[r²SCAN+rVV10] Ga monomer on Al(100): distance to the nearest Al atom (at its lowest site) = 2.65 Å, height above the clean surface's outermost atom (at its lowest site) = 1.67 Å, magnitude of its Hirshfeld spin moment (at its lowest site) = 0.00 μB